Calculated properties

Calculations on InGaN2 (space group Pmn21, #31) (+1% isotropic strain within the (001) plane) with DFT-PBE (remark: doubtful: the gap is so narrow that the bands may be inverted) yield an orientationally averaged effective hole mass (harmonic average) of 0.128 m0.

Calculations on CdZrO2Br2 (space group P4mm, #99) with PBE+D3(BJ) (remark: doubtful) yield an orientationally averaged effective hole mass (harmonic average) of 1.595 m0.

Calculations on PbBi2SnO6 (space group R3, #146) (-1% isotropic strain within the (10-10) plane) with DFT (LDA) yield an orientationally averaged effective hole mass (harmonic average) of 1.308 m0, a strain energy per atom of 0.592 meV/atom and a mean in-plane stress (negative in compression) of -0.478 GPa.

With DFT-PBEsol, we obtain for KScAg4O4 (space group I-4m2) (remark: doubtful) an orientationally averaged effective hole mass (harmonic average) of 1.831 m0.